DFT results

- InGaZnO4 (P2/m), V_Zn–W_In pair, Ga and Zn ordered in rows, charge 0, spin 1/2, on the In site with 6 O at a mean 2.19 Å, about C1 symmetry, nucleus: W with 7 O at 1.87 to 2.60 Å, part of the defect and with the most spin: PBEsol on HSE06 geometries (remark: transition-metal guests' couplings missed their lab check; sensitive to the k-mesh; much of the isotropic part may be the PAW potential's error; the PAW potential made test molecules' isotropic parts too large; the orbital term is left out, and may be large; the isotropic part lacks core polarization) isotropic component of the ¹⁸³W hyperfine interaction -86.8 MHz
- monoclinic HfO2 (P21/c), W_Hf–Sn_Hf pair, charge -2, spin 1, about C1 symmetry, nucleus: W with 7 O at 1.97 to 2.21 Å, part of the defect and with the most spin: HSE06 (remark: transition-metal guests' couplings missed their lab check; much of the isotropic part may be the PAW potential's error; the PAW potential made test molecules' isotropic parts too large; the orbital term is left out, and may be large; the isotropic part lacks core polarization; in a test radical the isotropic part was over 25% off the all-electron value) isotropic component of the ¹⁸³W hyperfine interaction -179 MHz
- HfZrO4 (Pc), W_Hf–La_Hf pair, polar orthorhombic phase, Hf and Zr in alternate (001) planes, charge -1, spin 1, about C1 symmetry, nucleus: W with 7 O at 2.02 to 2.19 Å, part of the defect and with the most spin: HSE06 (remark: transition-metal guests' couplings missed their lab check; much of the isotropic part may be the PAW potential's error; the PAW potential made test molecules' isotropic parts too large; the orbital term is left out, and may be large; the isotropic part lacks core polarization; in a test radical the isotropic part was over 25% off the all-electron value) isotropic component of the ¹⁸³W hyperfine interaction -183 MHz